Computed values

| formula | case | functional | remark | minimum N–H bond length [Å] | longest N-H bond distance [Å] | interatomic distance between bonded N and Si atoms [Å] | distance from surface N to the bonded Zn atom of the adsorbate [Å] | H···N hydrogen-bond length (as donor) [Å] |
|---|---|---|---|---|---|---|---|---|
| β-Si₃N₄(0001) (6.0 NH₂/nm², 6.0 NH/nm²) | surface N atom (bonded to 2 H and Si, and to Zn of the adsorbate; donating an H bond to N; level with the adsorbate-free surface's top heavy atom) beside the adsorbed product of the step N-H* + ZnEt2 → N-ZnEt* + C2H6, at a coverage of 0.67/nm² | r²SCAN+rVV10 | the product may have lower forms | 1.01 | 1.02 | 1.75 | 2.20 | 2.16 |